First-principles data

Q: What does r2SCAN meta-GGA give for the (114) facet of tetragonal TiZrAs (I4/mmm, #139)?
A: The E_surf is 1.90 J/m^2.

Task: estimate the r2SCAN meta-GGA result for the (0001) facet of rhombohedral V₇Ba₈O₂₂ (R-3m, #166).
Answer: E_surf 0.55 J/m^2

Q: What does r2SCAN meta-GGA give for the (105) facet of tetragonal Ho₂O₂Te (I4/mmm, #139)?
A: The E_surf is 0.86 J/m^2.

Q: What does r2SCAN meta-GGA give for the (021) facet of orthorhombic TiZrC (Pmmn, #59)?
A: The E_surf is 1.98 J/m^2.

Q: What does r2SCAN meta-GGA give for the (100) facet of half-Heusler NiScSb (F-43m, #216) (no spin) (remark: may be polar)?
A: The E_surf is 1.58 J/m^2.

Q: What does r2SCAN meta-GGA give for the (111) facet of orthorhombic CoLu₄Ge₈ (Pmm2, #25) (no spin)?
A: The E_surf is 1.19 J/m^2.

Task: estimate the r2SCAN meta-GGA result for the (0001) facet of trigonal CaSiTeO₆ (P312, #149).
Answer: E_surf 1.15 J/m^2

Task: estimate the r2SCAN meta-GGA result for the (11-1) facet of monoclinic Tc₂MoV₈ (C2/m, #12).
Answer: E_surf 3.26 J/m^2

Task: estimate the r2SCAN meta-GGA result for the (20-21) surface of Ti7Ni3 (P63mc) (no spin).
Answer: E_surf 2.12 J/m^2

Q: What does r2SCAN meta-GGA give for the (001) facet of MoSi2-type ZnTi₂ (I4/mmm, #139)?
A: The E_surf is 1.79 J/m^2.

Task: estimate the r2SCAN meta-GGA result for the (110) facet of cubic PbY₃C (Pm-3m, #221).
Answer: E_surf 1.26 J/m^2

Task: estimate the r2SCAN+rVV10 result for the (0001) surface of Bi2SnSe4 (R-3m).
Answer: E_surf 0.15 J/m^2

Q: What does r2SCAN+rVV10 give for the (110) surface of Pd2InO4 (I41/a)?
A: The E_surf is 1.85 J/m^2.

Task: estimate the r2SCAN meta-GGA result for the (001) facet of tetragonal V₂ScO₄ (I4₁/amd, #141).
Answer: E_surf 1.83 J/m^2

Q: What does r2SCAN+rVV10 give for the (111) facet of chalcopyrite GaCuSe₂ (remark: may be polar)?
A: The E_surf is 0.73 J/m^2.

Task: estimate the r2SCAN meta-GGA result for the (111) facet of tetragonal Nb₅Ge₃.
Answer: E_surf 2.10 J/m^2

Q: What does r2SCAN meta-GGA give for the (001) facet of tetragonal Al₂Ag₉Ca (I4₁/amd, #141)?
A: The E_surf is 0.98 J/m^2.

Q: What does r2SCAN+rVV10 give for the (301) surface of POClF2 (Pnma)?
A: The E_surf is 0.15 J/m^2.

Task: estimate the r2SCAN meta-GGA result for the (0001) facet of hexagonal NiZr₅Sb₃ (P6₃/mcm, #193) (no spin).
Answer: E_surf 1.42 J/m^2

Task: estimate the r2SCAN meta-GGA result for the (110) surface of Co3C (Pnma).
Answer: E_surf 2.16 J/m^2

Task: estimate the r2SCAN meta-GGA result for the (211) facet of orthorhombic V₂Nb₄Si₅ (Ibam, #72).
Answer: E_surf 2.42 J/m^2

Task: estimate the r2SCAN+rVV10 result for the (301) surface of K2Pb2O3 (I213) (remark: may be polar).
Answer: E_surf 0.66 J/m^2

Q: What does r2SCAN+rVV10 give for the (211) facet of tetragonal InCs₄I₅ (P4, #75)?
A: The E_surf is 0.22 J/m^2.

Q: What does r2SCAN meta-GGA give for the (12-32) facet of rhombohedral Al₃FeLu₂ (R-3m, #166)?
A: The E_surf is 1.62 J/m^2.